DFT results

| Formula | Symmetry | System | Functional | Remark | Result |
|---|---|---|---|---|---|
| Br atom elimination from SF₅Br upon gas-phase electron capture to leave the SF₅⁻ anion | - | - | r2SCAN-D4//ωB97X-D3(BJ) | not checked against measurements | minimum energy thermochemically required for the reaction at 0 K -2.09 eV |
| O at the coincidence boundary between Ru (0001) and WC-prototype TaN (0001) terminated by Ta | - | areal solute density 1/1.01 nm⁻², commensurate 16:13 surface cells, θ = 13.9°, ε(TaN) = 2.2%, 2.2% | RPBE | the same calculation in r2SCAN missed its lab check; an idealized interface, with no sites tried inside the TaN; the conductor would break within itself first | change in ideal work of separation per segregant atom, Rice-Wang thermodynamic model, segregant on the TaN fracture surface (negative if embrittling) -3.16 eV |
| N–Rb pair (neutral atoms, isolated) | - | lowest-energy electronic state found | scalar-relativistic r2SCAN | - | HOMO level at 1 Å separation -5.09 eV; HOMO level at 1.1 Å separation -5.07 eV; HOMO level at 1.2 Å separation -4.96 eV; HOMO level at 1.3 Å separation -4.79 eV; HOMO level at 1.4 Å separation -4.59 eV; HOMO level at 1.5 Å separation -4.39 eV |
| In-Ga-Zn oxide (amorphous, 1:1:4 metal atomic ratio) | - | O atom (bonded to 4 Zn; 3.06 Å from the defect) at an O vacancy holding one H (charge +1; as H on metal; the missing O was bonded to 4 Zn; nearest metals Zn at 1.9 Å, Zn at 2.1 Å, Zn at 2.4 Å, Zn at 2.8 Å and Zn at 2.9 Å) | HSE06 on r2SCAN geometries | such values missed their lab check; a learned potential made the glass | oxygen-17 quadrupolar coupling C_Q -1.13 MHz |
| polar orthorhombic (Pca21) Hf₀.₅Zr₀.₅O₂ with Nb on 12.5% of the cation sites and N on 6.25% of the anion sites | - | σ = 0, Hf₁₄Zr₁₄Nb₄O₆₀N₄ SQS (one configuration), homogeneous P reversal through Pbcm, O anions traversing the metal planes | r2SCAN+rVV10 | - | volume per cation site (TS) 32.65 Å^3; computed electronic band gap (at the transition state) 3.07 eV |
| aqueous [Sc(C5H7O2)(H2O)5]²⁺ | - | capped trigonal prismatic, singlet, ligand bound by 2 carbonyl O; ligand, in any protonation state: acetylacetonate | ωB97M-V/SMD//B3LYP-D4 with no outer waters | - | Wiberg bond order from Sc to the ligand's carbonyl O 0.49; smallest Wiberg bond order among the Sc–OH2 bonds 0.28; maximum scandium–water bond order (Wiberg) 0.34 |
| In-doped layered hexagonal Al₀.₈₃Sc₀.₁₇N (2.08% of cation sites, layers held flat) | - | zero stress, one Al₃₉Sc₈InN₄₈ special quasirandom structure (SQS) | DFT-LDA | not checked against measurements | energy above the wurtzite phase 113.9 meV per formula unit |
| In-Ga-Zn oxide (amorphous, 1:1:2 metal atomic ratio) | - | O atom (bonded to 1 Ga and 2 Zn; 3.81 Å from the defect) at interstitial H (charge +1; as a hydroxyl; nearest metals Ga at 2.4 Å, Zn at 2.6 Å, Zn at 2.8 Å, Ga at 2.8 Å and In at 3.0 Å) | HSE06 on r2SCAN geometries | such values missed their lab check; a learned potential made the glass | oxygen-17 quadrupolar coupling C_Q 6.37 MHz |
| GaMe3 adsorbed on bare α-quartz SiO2(0001), closed by siloxane bridges | - | intact molecule, surface coverage 0.70 nm^-2 | RPBE-D3//r2SCAN+rVV10 | not checked against measurements | adsorption energy (negative if bound) -0.44 eV |
| one Mo atom on free-standing graphene with a six-atom hole (one ring) whose 6 rim atoms each carry one H | - | - | HSE06+rVV10 on r2SCAN+rVV10 geometries | the same calculation in r2SCAN+rVV10 missed its lab check | transition-state energy relative to the isolated atom, for passage through the sheet 2.78 eV; ΔE_TS for passing through the sheet (ref. adatom on pristine sheet) 3.05 eV |
| a shorted capacitor of wurtzite AlN (0001) between SrO-ended SrRuO3(001) electrodes | - | 8 cation planes thick, cubic perovskite SrRuO3 strained to fit the film, abrupt single-domain model | r2SCAN+rVV10 | not checked against measurements; an electrode reconstructed | out-of-plane strain at the film center relative to bulk with the same in-plane lattice parameters -1.6 % |
| clean copper (111) surface | - | ordered monolayer of the carboxylic acid C7H5F9O2 (R-COOH → RCOO* + ½ H2, R = 1H,1H,2H,2H-perfluorohexyl) | rev-vdW-DF2 | this kind of calculation missed its lab check | optimal packing density among 2.6, 3.04 and 3.64 (lowest energy per molecule) 3.04 molecules/nm² |
| P21/c monoclinic phase of HfO₂ with Sc dopants on 6.25% of cation sites and Ta co-dopants on 6.25% | - | zero stress, one Hf₂₈Sc₂Ta₂O₆₄ special quasirandom structure (SQS) | HSE06 hybrid DFT | not checked against measurements | smallest pseudocubic lattice constant 5.115 Å; pseudocubic lattice parameter b_pc, with a_pc ≤ b_pc ≤ c_pc 5.162 Å; longest pseudocubic lattice parameter 5.292 Å |
| Hf(OtBu)4 adsorbed on TiN(111), with a full layer of NH in the places of the next N | - | intact molecule, surface coverage 0.68 nm^-2 | rev-vdW-DF2 | not checked against measurements; an idealized termination | adsorption energy (negative if bound) -0.89 eV |
| an O vacancy in a stack of amorphous Al2O3 between W(110) electrodes with 6.2 more O per nm² | - | 3.6 Å from the electrode's outer plane at interface 2, in the amorphous Al2O3, at a site bonded to 3 Al, 8.8×10¹³ per cm² | LAK | one site in one model; only metastable here; unstable Bader basins | Bader electron transfer from the defect to the electrode 0.02 |
| c-Si | - | N–Au defect pair (N_Si–Au_Si), charge 0, spin 1, about C3v symmetry, nucleus: Si with 4 Si at 2.35 to 2.36 Å, 5.92 Å from the atom with the most spin, mean of 6 alike | HSE06 hybrid DFT | the ground state is unsure; the isotropic part lacks core polarization | smallest-magnitude principal value of the ²⁹Si hyperfine tensor -9.14 MHz; intermediate-magnitude principal value of the ²⁹Si hyperfine tensor -9.47 MHz; silicon-29 hyperfine interaction along the principal axis of strongest coupling -15.9 MHz |
| monoclinic HfO2(010) between TiN(001) electrodes | - | O atom (bonded to 3 Hf at 2.06 to 2.25 Å and 1 La at 2.38 Å; bonded to the added La; 4.4 Å into the monoclinic HfO2(010) from the electrode's outer plane) at La on Hf's site (2.8 Å into the monoclinic HfO2(010) from the electrode's outer plane) in a stack | PBEsol ΔSCF on r2SCAN geometries | atoms' shifts narrowly missed their lab check; one small model of the interface; the stack has a lower, rebuilt form; the oxide's binding energies are probably too high | E_B(O 1s) relative to E_F, calibrated to one measured peak 531.27 eV |
| amorphous In-Ga oxide (In:Ga = 1:2) | - | O atom (bonded to 2 Ga at 1.80 to 1.82 Å), defect-free, quenched sample 2 | r2SCAN meta-GGA | such values missed their lab check; a learned potential made the glass | oxygen-17 quadrupolar coupling C_Q -5.33 MHz; asymmetry η_Q of the quadrupole coupling tensor 0.63 |
| amorphous InGaZnO4 | - | O atom (bonded to 1 In, 1 Ga and 1 Zn at 1.85 to 2.12 Å), defect-free, quenched sample 7 | r2SCAN with semicore states | such values missed their lab check; a learned potential made the glass | oxygen-17 quadrupolar coupling C_Q 5.20 MHz |
| Ru(0001) whose terrace holds 1.0 F atoms per nm² | - | etch step *RuO2 + *F → RuO2F(g) (the Ru is an adatom, and takes F from the terrace), cell area 1.01 nm² | r2SCAN+rVV10 | the open-shell product is less sure | zero-point energy correction to the reaction energy, products separated -0.02 eV |
| splitting of the Si–Si linkage in Si(OH)₃-SiH₃ (a molecular model of silicon) by the combined action of two HF in water | - | 3 extra explicit H2O, [preassociated etchant] = 1 M, associative mechanism | ωB97M-V/C-PCM//B3LYP-D4 | this method missed its lab check; the change with temperature is unreliable | log10(k_Eyring/s⁻¹) per bond at 80 °C with 1 mol/L pre-associated etchant -1.9 |
| homogeneous gas reaction in which NbF₅ and BCl₃ swap ligands to yield NbClF₄ and BCl₂F | - | - | ωB97M-V//ωB97X-D3(BJ) | not checked against measurements | reaction enthalpy ΔH_r (298 K) -30.2 kJ/mol; molar Gibbs energy change on reaction at 100 °C and a pressure of 1 bar -36.4 kJ/mol; molar Gibbs energy change on reaction at 200 °C and a pressure of 1 bar -37.9 kJ/mol; molar Gibbs energy change on reaction at 300 °C and a pressure of 1 bar -39.3 kJ/mol; molar Gibbs energy change on reaction at 400 °C and a pressure of 1 bar -40.8 kJ/mol |
| gas-phase dissociative ionization e⁻ + Al(Me-amd) → Al + Me-amd⁺ (rearranged) + 2 e⁻ | - | Me-amd: N,N'-dimethylacetamidinato | PBE0-D3(BJ)//ωB97X-D3(BJ) | not checked against measurements | minimum energy thermochemically required for the reaction at 0 K 12.43 eV |
| Ni–Kr pair (neutral atoms, isolated) | - | vs. E_cm, classical scattering on the repulsive part of V(r), lowest state found | scalar-relativistic LDA | not checked against measurements | diffusion cross section at 100 eV 3.64 Å²; diffusion cross section at 300 eV 2.33 Å²; diffusion cross section at 1000 eV 1.32 Å²; diffusion cross section at 3000 eV 0.676 Å² |
| an isolated pair of neutral Be and Ru atoms | - | lowest electronic state found, classical scattering by the repulsive part of the potential, by centre-of-mass energy | scalar-relativistic PBE0 | not checked against measurements | diffusion cross section at 100 eV 2.13 Å²; diffusion cross section at 300 eV 1.19 Å²; diffusion cross section at 1000 eV 0.534 Å²; diffusion cross section at 3000 eV 0.223 Å² |
| In-Ga-Zn oxide (amorphous, 1:3:6 metal atomic ratio) | - | O atom (bonded to 1 Ga and 2 Zn; 3.27 Å from the defect) at an O vacancy holding two H (charge 0; as two H on metals; the missing O was bonded to 1 Ga and 3 Zn; nearest metals Ga at 1.9 Å, Zn at 2.0 Å, Zn at 2.0 Å, Zn at 2.3 Å and Ga at 3.4 Å) | HSE06 on r2SCAN geometries | such values missed their lab check; a learned potential made the glass; the sign means little, as η is near 1 | oxygen-17 quadrupolar coupling C_Q 4.74 MHz |
| gas-phase ion-pair process e⁻ + SiH(OH) → SiH⁺ + OH⁻ + e⁻ | - | - | CCSD(T)//ωB97X-D3(BJ) | not checked against measurements | minimum energy thermochemically required for the reaction at 0 K 11.26 eV |
| cyclo[CH(SiCl₂)CHCHCHCH](ads) → C5H5(ads) + SiCl₂(ads) over Co/Si-terminated CoSi₂ (110) | - | - | harmonic transition-state theory on rev-vdW-DF2 | this method missed its lab check on barriers; the saddle has no imaginary mode on a rigid slab | decadic logarithm of the forward rate coefficient in s⁻¹ at 200 °C 3.8; decadic logarithm of the forward rate coefficient in s⁻¹ at 300 °C 5.3; decadic logarithm of the forward rate coefficient in s⁻¹ at 400 °C 6.3; log10(k_rev/s⁻¹) at 300 °C, per site at unit coverages 7.7 |
| wurtzite BeO | P6₃mc, #186 | interstitial Cl atom | HSE06 hybrid DFT | the guest may have taken a host atom's site | Cl–Be nearest-neighbour bond length for charge +1 1.97 Å; Cl–Be nearest-neighbour bond length for charge -1 1.89 Å |
| gas-phase reaction e + Co(O)H₂ → CoH₂ + O⁺ + 2e | - | - | r2SCAN-D4//ωB97X-D3(BJ) | not checked against measurements; the double hybrid and the other functionals disagree; a species has a lower, rearranged form; the neutral has a lower form | minimum energy thermochemically required for the reaction at 0 K 17.69 eV |
| the gas-phase dissociation Zn(nBu) → Zn + nBu | - | - | CCSD(T)//ωB97X-D3(BJ) | not checked against measurements | BDE at 0 K 0.58 eV |
| CH3CCH adsorbed on Si-terminated Mo5Si3(110) | - | - | r2SCAN+rVV10//rev-vdW-DF2 | the same calculation in rev-vdW-DF2 missed its lab check on binding energies | harmonic free energy of adsorption at 10 Pa and 200 °C -1.49 eV; harmonic free energy of adsorption at 10 Pa and 300 °C -1.21 eV; harmonic free energy of adsorption at 10 Pa and 400 °C -0.94 eV |